{"compound": "BaPd2Sb2(100) surface", "space_group": "P4/nmm", "system": "BaPd2Sb2-terminated, with BaPd2Sb2 beneath", "method": "r2SCAN meta-GGA", "surface energy [J/m²]": 0.66}
{"compound": "TiCoP(100) surface", "space_group": "Pnma", "system": "Ti-terminated, with Co beneath", "method": "r2SCAN meta-GGA", "surface energy [J/m²]": 2.92}
{"compound": "Ni3B(010) surface", "space_group": "Pnma", "system": "Ni-terminated, with NiB beneath", "method": "r2SCAN meta-GGA", "surface energy [J/m²]": 2.66}
{"compound": "V10Si6C", "space_group": "P-31m", "system": "(10-10) surface, ending in 2 Si over 2 V", "method": "r2SCAN meta-GGA", "surface energy [J/m²]": 2.54}